At the r²SCAN and r²SCAN+rVV10 level, Ag₃VSe₄ (space group P4̄3m, No. 215) (remark: signs depend on the cell's orientation) shows an ionic Pockels tensor component r41^ion of -0.09 pm/V. At the HSE06 + SOC level, electrons in Sr₄Nb₂O₉ (space group P6₃/m, No. 176) shows a S at carrier concentration 1e+18 cm⁻³ and T = 600 K of -703 uV/K, a S at carrier concentration 1e+19 cm⁻³ and T = 600 K of -505 uV/K, a S at carrier concentration 1e+20 cm⁻³ and T = 600 K of -311 uV/K and a S at carrier concentration 1e+21 cm⁻³ and T = 600 K of -136 uV/K. According to r²SCAN, Sr₂CuO₄ (space group I4/mmm, No. 139) has a formation energy from the elements of -2.02 eV atom⁻¹. According to PBEsol + SOC, Ta4N5 (space group I4/m) has a TCR at 300 K of 0.39 % per K, a volume resistivity at 77 K of 5.6 μΩ cm, a lowest 8 nm nanowire resistivity among the three axes at 300 K of 22 μΩ cm, a current-weighted average electron MFP ⟨ℓ⟩ at 300 K of 4.6 nm, a transport relaxation time τ_tr (Drude model, 300 K) of 4.5 fs and a Wiedemann–Franz estimate of κ_e at T = 300 K of 20 W/(m K). At the r²SCAN level, Al2CO (space group Pna21) (at 300 K) shows a phonon thermal conductivity of 32 W/(m K), a lattice thermal conductivity without isotope scattering of 32 W/(m K), a lattice thermal conductivity of a polycrystal with 100 nm grains of 20 W/(m K), a phonon thermal diffusivity D_ph of 13 mm²/s, an isochoric heat capacity Cv of 2.45 MJ/(m³ K) and a mode-heat-capacity-weighted average anharmonic linewidth as a percentage of frequency of 0.65. According to r²SCAN, TiGeO₄ (space group I4̄m2, No. 119) has a u_rms of Ti along c at 298 K of 0.056 Å, an rms displacement of Ti perpendicular to c at 298 K of 0.058 Å, a u_rms of Ge along c at 298 K of 0.055 Å, an rms displacement of Ge perpendicular to c at 298 K of 0.058 Å, a u_rms of O along c at 298 K of 0.066 Å and an rms displacement of O perpendicular to c at 298 K of 0.079 Å. According to r²SCAN, Sr₃Al₃TaSi₂O₁₄ (space group P321, No. 150) has an ε(0) of 10.9. According to r²SCAN+rVV10, CaBi₂Se₄ (space group R3̄m, No. 166) (temp. 300 K) has a median MFP of heat-carrying phonons of 24 nm, a median phonon group velocity (heat-carrying modes) of 1.5 km/s and a median τ_ph (heat carriers) of 16 ps. According to r²SCAN, 6H-ZnSe (space group P63mc) has a per-axis rms displacement of Zn atoms from equilibrium at 298 K of 0.112 Å and a per-axis rms displacement of Se atoms from equilibrium at 298 K of 0.096 Å. At the PBEsol level, GdRh3C (space group Pm-3m) shows a current-weighted average electron MFP ⟨ℓ⟩ at 300 K of 43 nm and an absolute spin polarisation of the current of 0.0 %. At the r²SCAN level, RbSmP₄O₁₂ (space group C2/c, No. 15) shows a wavenumber of the most intense infrared band of 991 cm⁻¹, an infrared intensity I_IR of the strongest IR-active phonon of 2467 km/mol, a total intensity of the IR-active modes of 12969 km/mol and a maximum polar LO phonon wavenumber of 1353 cm⁻¹. According to r²SCAN, BaZnOSe (space group Cmcm, No. 63) (temp. 300 K) has a κ-weighted median phonon group velocity for transport along the most conductive direction of 1.9 km/s and a median τ_ph (heat carriers, highest-κ direction) of 3.4 ps. According to r²SCAN+rVV10 and r²SCAN, YCuTe₂ (space group P3m1, No. 156) has a second-order elastic constant C11 of 101 GPa, a second-order elastic constant C12 of 39.3 GPa, a second-order elastic constant C13 of 35.2 GPa, a second-order elastic constant C33 of 96.5 GPa, a second-order elastic constant C44 of 23.4 GPa and a second-order elastic constant C14 of 8.4 GPa. According to r²SCAN, BaHfGe2O7 (space group C2) (at 600 K) has a κ_L along a in a single 100 nm grain of 2.1 W/(m K), a lattice thermal conductivity along the b axis within a single 100 nm grain of 1.3 W/(m K) and a κ_L along c in a single 100 nm grain of 2.1 W/(m K). At the r²SCAN level, K2CN2 (space group C2/m) shows a per-axis rms displacement of K atoms from equilibrium at 298 K of 0.138 Å, a per-axis rms displacement of C atoms from equilibrium at 298 K of 0.118 Å and a per-axis rms displacement of N atoms from equilibrium at 298 K of 0.142 Å. At the r²SCAN + SOC level, electrons in Ba₂AgSi₃ (space group Fddd, No. 70) (remark: The undoped crystal's own electrons and holes change the coefficient by 10 μV/K or more up to 10¹⁹ per cm³ at 300 K, up to 10²⁰ at 600 K and up to 10²⁰ at 900 K, and the second set's often at heavier doping and lower temperature too. Those values hang on the gap, and on giving electrons and holes the same relaxation time. r2SCAN usually makes a gap too narrow. HSE06 gives these bands a gap of 0.17 eV) shows a S at carrier concentration 1e+18 cm⁻³ and T = 900 K of -70 uV/K, a S at carrier concentration 1e+19 cm⁻³ and T = 900 K of -74 uV/K, a S at carrier concentration 1e+20 cm⁻³ and T = 900 K of -105 uV/K and a S at carrier concentration 1e+21 cm⁻³ and T = 900 K of -131 uV/K. At the r²SCAN and r²SCAN+rVV10 level, BiIn2Te4 (space group P4/nnc) shows an ε(0) of 19.7. At the r²SCAN+rVV10 and r²SCAN level, As2Te2S (space group R-3m) shows a wavenumber of the most intense infrared band of 67 cm⁻¹, an infrared intensity I_IR of the strongest IR-active phonon of 6177 km/mol, a total intensity of the IR-active modes of 7643 km/mol and a maximum polar LO phonon wavenumber of 256 cm⁻¹. At the r²SCAN+rVV10 and r²SCAN level, YBiOS₂ (space group P4/nmm, No. 129) shows a wavenumber of the most intense infrared band of 82 cm⁻¹, an infrared intensity I_IR of the strongest IR-active phonon of 2742 km/mol, a total intensity of the IR-active modes of 6039 km/mol and a maximum polar LO phonon wavenumber of 576 cm⁻¹. According to r²SCAN + SOC, electrons in MgZn₃O₄ (space group Pmn2₁, No. 31) has a S at carrier concentration 1e+18 cm⁻³ and T = 600 K of -413 uV/K, a S at carrier concentration 1e+19 cm⁻³ and T = 600 K of -222 uV/K and a S at carrier concentration 1e+20 cm⁻³ and T = 600 K of -76 uV/K. At the r²SCAN+rVV10 level, Ca₅Sb₂Te₂ (space group Cmce, No. 64) shows a specific heat capacity at constant volume c_V (T = 298 K) of 0.309 J g⁻¹ K⁻¹. At the r²SCAN+rVV10 and r²SCAN level, Ca3BiP (space group Pnma) shows an average energy of the polar longitudinal-optic modes of 22 meV. According to r²SCAN+U, La₃TiO₆ (space group Cmc2₁, No. 36) (remark: has imaginary modes) has a lowest phonon frequency ω_min (imaginary shown as negative) of -81 cm⁻¹, an upper limit of the phonon spectrum of 631 cm⁻¹ and a highest LO phonon frequency at Γ of 631 cm⁻¹. At the HSE06 level, Eu₂H₃Cl (space group P3̄m1, No. 164) shows a high-frequency dielectric constant of 4.92, a refractive index of 2.22, an optical anisotropy Δn of 0.211, a reflectance in the transparent region below the gap of 0.143 and an electronic polarizability volume of 12.8 Å³ per formula unit.